Computed values

compound  symmetry  case  functional  result
FeTiSr₂O₆  No. 225  -  r²SCAN  DOS near E_F (about ±0.2 eV) 0.142 states/eV per atom; degree of spin polarisation around E_F 99.91 %; maximum local spin moment 3.264 Bohr magnetons
Cu2NF  P-4m2  at 15 GPa  r²SCAN+rVV10  DOS near E_F (about ±0.2 eV) 0.286 states/eV per atom; average v_F 3.815 10⁵ m/s